Calculated properties

amorphous SiO2 with 4.1 OH per nm², C atom (in C2H7OSi; bonded to 3 H and Si; one of 2 alike) of the adsorbed product of the step O-SiMe2(NMe2)* + H2O → O-SiMe2(OH)* + HNMe2 (earlier: SiMe2(NMe2)2 binds at O-H and loses NMe2 as HNMe2), coverage 0.69 per nm² by PBEsol ΔSCF on r2SCAN+rVV10 geometries (remark: not checked against measurements; one small patch, and a learned potential made the glass; the surface is metastable, as it has a lower form; the product may have lower forms) → C 1s CLS (ref.: C bonded to 3 H and 1 Si in BDMADMS gas) 0.34 eV
SiO2 on the polar faces of 4H-SiC, C atom (bonded to 1 C at 1.30 Å and 2 Si at 1.83 Å; bonded to the added C; 6.1 Å into the 4H-SiC from the interface at the C face (000-1) of 4H-SiC) at interstitial C (charge +1; spin moment 1 μB; 5.3 Å into the 4H-SiC from the interface at the C face (000-1) of 4H-SiC) in a stack by HSE06 ΔSCF (remark: atoms' shifts narrowly missed their lab check; one small model of the interface; the mean of any spin-split line; includes a move of the unpaired electrons, which photoemission may not show) → C 1s core-level shift relative to the same atom in the defect-free structure 1.15 eV
Si(100)-(2×1) with the dangling bond of every dimer atom saturated by one H, C atom (in C10H24MoN3; bonded to 3 H and N; one of 2 alike) of the adsorbed product of the step Si-H* + Mo(NtBu)2(NMe2)2 → Si-Mo(NtBu)2(NMe2)* + HNMe2, adsorbed at a surface density of 0.85 × 10¹⁴ per cm² by r2SCAN ΔSCF on r2SCAN+rVV10 geometries (remark: not checked against measurements; the product may have lower forms) → core-level C 1s binding-energy shift (relative to C bonded to 3 H and N in gaseous Mo(NtBu)2(NMe2)2) -0.13 eV, initial-state part of the C 1s shift (relative to C bonded to 3 H and N in gaseous Mo(NtBu)2(NMe2)2) 1.05 eV, final-state (screening) part of the C 1s shift (relative to C bonded to 3 H and N in gaseous Mo(NtBu)2(NMe2)2) -1.18 eV
hydroxylated monoclinic HfO$_{2}$($\bar{1}$11) surface (2.3 terminal OH/nm², 2.3 bridging OH/nm²), C atom (bonded to H and 2 O) of intact adsorbed HCOOH, adsorbed at a surface density of 0.76 × 10¹⁴ per cm² by r2SCAN ΔSCF on r2SCAN+rVV10 geometries (remark: not checked against measurements; at best metastable, as a reacted form is lower; less sure, as electrons probably drifted into a level that the hole pulls down) → C 1s XPS chemical shift with respect to C bound to H and 2 O in gas-phase HCOOH -1.29 eV, final-state (screening) part of the C 1s shift (relative to C bonded to H and 2 O in gaseous HCOOH) -2.08 eV
bare (100) face of TiN, C atom (bonded to H, O and C, and to Ti of the surface) of intact adsorbed butanal, adsorbed at a surface density of 0.86 × 10¹⁴ per cm² by PBEsol ΔSCF on r2SCAN+rVV10 geometries (remark: not checked against measurements) → core-level C 1s binding-energy shift (relative to C bonded to H, O and C in gaseous butanal, after adding the adsorbate-free surface's work function) -6.10 eV
bare (110) face of RuAl, C atom (in CH3; bonded to 3 H, and to 2 Ru of the surface) of reacted SiMe3F (split into C2H6FSi (on Ru) and CH3 (on Ru)), adsorbed at a surface density of 1.00 × 10¹⁴ per cm² by PBEsol ΔSCF on r2SCAN+rVV10 geometries (remark: not checked against measurements; other products may be lower) → core-level C 1s binding-energy shift (relative to C bonded to 3 H and Si in gaseous SiMe3F, after adding the adsorbate-free surface's work function) -1.38 eV
clean (110) surface of molybdenum, C atom (bonded to 2 H and C, and to 2 Mo of the surface) of intact adsorbed C2H4, adsorbed at a surface density of 0.89 × 10¹⁴ per cm² by RPBE ΔSCF on r2SCAN+rVV10 geometries (remark: not checked against measurements; at best metastable, as a reacted form is lower) → C 1s core-level shift relative to C bonded to 2 H and one C in gas-phase C$_{2}$H$_{4}$ after adding the work function of the adsorbate-free surface -2.35 eV
Ru(0001) with one fcc-bound H atom per top-layer Ru atom, C atom (in C9H24NO3Si, which has no bond to the surface; bonded to 2 H, O and C; 3.9 Å above the adsorbate-free surface's top heavy atom) of reacted (3-aminopropyl)triethoxysilane (turned into C9H24NO3Si (with H from the slab, with no bond to the surface)), adsorbed at a surface density of 0.63 × 10¹⁴ per cm² by r2SCAN ΔSCF on r2SCAN+rVV10 geometries (remark: not checked against measurements; other products may be lower; the hole is probably overscreened in this small cell) → core-level C 1s binding-energy shift (relative to C bonded to 2 H, O and C in gaseous APTES, after adding the adsorbate-free surface's work function) -0.30 eV, final-state (screening) part of the C 1s shift (relative to C bonded to 2 H, O and C in gaseous APTES, after adding the adsorbate-free surface's work function) -1.45 eV